Computed values

When trigonal KIn$_{3}$O$_{2}$F$_{6}$ (space group P$\bar{3}$m1) is calculated with r2SCAN, the energy separation between the two highest valence bands is 0.32 eV.
We ran r2SCAN+rVV10 on NaPb2LaSe4 (space group P2/m) and found that its energy separation between the two highest valence bands is 0.48 eV.
When rhombohedral CsNaAl$_{2}$Br$_{8}$ (space group R$\bar{3}$) is calculated with r2SCAN+rVV10, the energy separation between the two highest valence bands is 0.00 eV.
When hexagonal TlLaSe$_{2}$ (space group P6$_{3}$/mmc) is calculated with r2SCAN+rVV10, the energy separation between the two highest valence bands is 0.69 eV.
When Ca2 H8 Th1 (space group Immm) is calculated with r2SCAN, the energy separation between the two highest valence bands is 0.52 eV.
When DyAgSe2 (space group I41md) is calculated with r2SCAN, the energy separation between the two highest valence bands is 0.00 eV.
We ran r2SCAN on tetragonal MgZrPd$_{2}$Sb$_{2}$ (space group I$\bar{4}$2d) and found that its energy separation between the two highest valence bands is 0.13 eV.
When hexagonal Ga$_{2}$(SeO$_{3}$)$_{3}$ (space group P6$_{3}$/m) is calculated with r2SCAN, the energy separation between the two highest valence bands is 0.00 eV.